{"compound": "pristine Rh(111)", "system": "surface Rh atom (bonded to 9 Rh, and to C of the adsorbate; 0.1 Å above the adsorbate-free surface's top heavy atom; one of 3 alike) beside reacted COS (split into CO (on Rh) and S (on Rh)), adsorption density 1.01 nm⁻²", "method": "r²SCAN+rVV10", "remark": "other products may be lower", "shortest Rh–Rh bond [angstrom]": 2.62, "longest Rh–Rh bond length [angstrom]": 2.74, "interatomic distance of the Rh-C bond (substrate to adsorbate) [angstrom]": 2.06}